First-principles data

PtNiAu2 (P2/m, #10) by DFT (PBEsol) -> density 18.00 g/cm³, mean distance to the nearest neighbour 2.704 Å, lattice constant a 4.759 Å, lattice constant b 2.800 Å, lattice constant c 13.46 Å, β of the conventional cell 91.63 °
zinc-blende InSb (F-43m), +2% uniaxial strain along [110] by DFT (PBE) -> density 5.329 g/cm³, mean distance to the nearest neighbour 2.875 Å, shortest distance from Sb to its first shell of neighbours 2.875 Å, longest distance from Sb to its first shell of neighbours 2.891 Å, mean transverse strain -0.532 %; vs measured: unstrained InSb (F-43m): density 5.78 g/cm³ (300 K)
Na2ZnGeO4 (P-3m1, #164) by DFT (PBEsol) -> density 3.865 g/cm³, mean distance to the nearest neighbour 2.057 Å, lattice constant a 3.114 Å, lattice constant c 12.69 Å, mean distance from the Zn site to its 6 nearest neighbours 2.075 Å
sodium chromium disulfide (NaCrS2) (C2/m, #12) by DFT (PBE) -> density 3.220 g/cm³, mean distance to the nearest neighbour 2.535 Å, lattice constant a 6.118 Å, lattice constant b 3.581 Å, lattice constant c 6.874 Å, β of the conventional cell 107.7 °; vs measured: NaCrS2 (caswellsilverite, R-3m): density 3.3 g/cm³ (calculated from cell, X-ray)
GdIr3 (R-3m, #166) by DFT (PBEsol) -> density 17.51 g/cm³, mean distance to the nearest neighbour 2.721 Å, lattice constant a 5.265 Å, lattice constant c 26.09 Å, mean distance from the Gd site to its first shell of neighbours 3.241 Å
PbSrNb2O6 (P4/mmm, #123) by r2SCAN meta-GGA -> density 7.216 g/cm³, mean distance to the nearest neighbour 2.185 Å, lattice constant a 4.043 Å, lattice constant c 8.118 Å, mean distance from the Pb site to its 12 nearest neighbours 2.886 Å
TiMoC (P3m1, #156), +1.2% isotropic strain within the (10-10) plane by DFT (PBE) (remark: doubtful: the cells may differ in a second way, such as a distortion that only some of them made, so their differences needn't come from the stated change) -> density 6.765 g/cm³, mean distance to the nearest neighbour 2.102 Å, shortest distance from C to its first shell of neighbours 2.099 Å, longest distance from C to its first shell of neighbours 2.135 Å, strain normal to the (10-10) plane -1.389 %
La3AlO6 (P3m1, #156) by DFT (PBEsol) -> density 6.245 g/cm³, mean distance to the nearest neighbour 2.239 Å, lattice constant a 3.780 Å, lattice constant c 11.60 Å, mean distance from the Al site to its 4 nearest neighbours 2.090 Å
Al2AsSb (R3m, #160) by DFT (PBE) -> density 3.878 g/cm³, mean distance to the nearest neighbour 2.542 Å, lattice constant a 4.231 Å, lattice constant c 20.77 Å, mean distance from the Al site to its 4 nearest neighbours 2.594 Å
In3AlB2N6 (Amm2, #38) by rev-vdW-DF2 -> density 4.877 g/cm³, mean distance to the nearest neighbour 1.714 Å, lattice constant a 6.295 Å, lattice constant b 2.993 Å, lattice constant c 17.25 Å, mean distance from the In site to its 3 nearest neighbours 2.031 Å
body-centered cubic gold by DFT (PBE) -> density 18.14 g/cm³, mean distance to the nearest neighbour 2.861 Å, lattice constant a 3.304 Å, mean distance from the Au site to its 8 nearest neighbours 2.861 Å; vs measured: Au (Fm-3m): density 19.32 g/cm³ (cast)
KYNb2O6 (P4/mmm, #123) by r2SCAN meta-GGA -> density 5.310 g/cm³, mean distance to the nearest neighbour 2.149 Å, lattice constant a 4.021 Å, lattice constant c 7.926 Å, mean distance from the Nb site to its 6 nearest neighbours 2.008 Å
K2VNbO6 (Fm-3m, #225) by DFT (PBE) -> density 4.369 g/cm³, mean distance to the nearest neighbour 2.094 Å, lattice constant a 7.849 Å, mean distance from the V site to its 6 nearest neighbours 1.912 Å
platinum diantimonide (PtSb2) (I4/mmm, #139) by PBE+D3(BJ) -> density 11.15 g/cm³, mean distance to the nearest neighbour 2.880 Å, lattice constant a 3.260 Å, lattice constant c 12.30 Å, mean distance from the Sb site to its 4 nearest neighbours 2.880 Å; vs measured: PtSb2 (Pa-3): density 10.964 g/cm³ (300 K)
PbCaV2O6 (P4/mmm, #123) by DFT (PBE) -> density 6.462 g/cm³, mean distance to the nearest neighbour 2.069 Å, lattice constant a 3.850 Å, lattice constant c 7.718 Å, mean distance from the Pb site to its 12 nearest neighbours 2.766 Å
GaAlPSb (P3m1, #156) by DFT (PBE) -> density 4.096 g/cm³, mean distance to the nearest neighbour 2.485 Å, lattice constant a 4.139 Å, lattice constant c 13.63 Å, mean distance from the P site to its 4 nearest neighbours 2.466 Å
tungsten (W) (I4/mmm, #139) by DFT (PBE) -> density 18.47 g/cm³, mean distance to the nearest neighbour 2.690 Å, lattice constant a 2.690 Å, lattice constant c 4.568 Å, mean distance from the W site to its 12 nearest neighbours 2.878 Å; vs measured: W (Im-3m): density 19000 kg/m³, or 19 g/cm³ (293 K)
Pb2RuSnO6 (I4/m, #87) by DFT (PBEsol) -> density 9.436 g/cm³, mean distance to the nearest neighbour 2.114 Å, lattice constant a 5.603 Å, lattice constant c 8.187 Å, mean distance from the Pb site to its 8 nearest neighbours 2.684 Å
CoTaSi2 (Pmmm, #47) by DFT (PBE) -> density 9.175 g/cm³, mean distance to the nearest neighbour 2.553 Å, lattice constant a 3.526 Å, lattice constant b 3.694 Å, lattice constant c 4.113 Å, mean distance from the Ta site to its 12 nearest neighbours 2.676 Å
SrInGa (Pnma, #62) by DFT (PBEsol) -> density 5.839 g/cm³, mean distance to the nearest neighbour 2.957 Å, lattice constant a 7.880 Å, lattice constant b 4.840 Å, lattice constant c 8.118 Å, mean distance from the Ga site to its 9 nearest neighbours 3.157 Å
BaAl2HfO6 (Imm2, #44) by DFT (PBE) -> density 6.867 g/cm³, mean distance to the nearest neighbour 2.002 Å, lattice constant a 5.537 Å, lattice constant b 7.596 Å, lattice constant c 5.356 Å, mean distance from the Ba site to its 5 nearest neighbours 2.597 Å
GeSn5N8 (F-43m) by DFT (PBEsol) -> density 7.293 g/cm³, mean distance to the nearest neighbour 2.055 Å, lattice constant a 8.916 Å, mean distance from the Sn site to its first shell of neighbours 2.164 Å
BiTaC2 (P63mc, #186) by PBE+D3(BJ) -> density 9.429 g/cm³, mean distance to the nearest neighbour 2.126 Å, lattice constant a 3.447 Å, mean distance from the Bi site to its 3 nearest neighbours 2.307 Å
SrAl2HfO6 (P4/mmm, #123) by DFT (PBEsol) -> density 6.902 g/cm³, mean distance to the nearest neighbour 1.979 Å, lattice constant a 3.682 Å, lattice constant c 7.384 Å, mean distance from the Hf site to its 12 nearest neighbours 2.493 Å